Crystal; Space group; System; Method; Surface energy σ [J/m^2]
Na2MgSnSe4; I-4, No. 82; (100)-oriented surface, slab thickness = 13.8 Å; PBEsol; 0.30